Calculated properties

Formula & Space group & Method & Average volume per atom [Å³ per atom] \\
\hline
Li3NpSn2Se6 & C2/m & DFT (r2SCAN) & 23.6 \\
trigonal ordered Cs$_{0.5}$Rb$_{0.5}$Se$_{0.5}$S$_{0.5}$ & P3m1 & r2SCAN+rVV10 & 38.3 \\
monoclinic La$_{4}$RuCu & C2/c & DFT (r2SCAN) & 28.4 \\
triclinic C$_{12}$H$_{21}$NO$_{4}$ & P1 & r2SCAN+rVV10 & 8.3 \\